DFT results

Calculations on Ca2HoTaO6 (P21/c) with r2SCAN meta-GGA yield a pressure derivative of the highest mode frequency of 4.7 cm-1/GPa, a Grüneisen parameter of the highest-frequency mode of 0.92, a lowest Grüneisen parameter among modes from 50 cm-1 upward of 0.1 and a bulk modulus B of 157 GPa.
With r2SCAN meta-GGA, we obtain for Mg2Si2As3P (C2) a pressure derivative of the highest mode frequency of 9.2 cm-1/GPa, a Grüneisen parameter of the highest-frequency mode of 1.39, a lowest Grüneisen parameter among modes from 50 cm-1 upward of -1.3 and a bulk modulus B of 68 GPa.
Calculations on WSeS (P-6m2) with r²SCAN+rVV10 yield a pressure derivative of the highest mode frequency of 2.8 cm-1/GPa, a Grüneisen parameter of the highest-frequency mode of 0.26, a lowest Grüneisen parameter among modes from 50 cm-1 upward of 0.17 and a bulk modulus B of 41 GPa.
Calculations on In2Si2O7 (C2/m) with r2SCAN meta-GGA yield a pressure derivative of the highest mode frequency of 5.4 cm-1/GPa, a Grüneisen parameter of the highest-frequency mode of 0.79, a lowest Grüneisen parameter among modes from 50 cm-1 upward of -2.9 and a bulk modulus B of 168 GPa.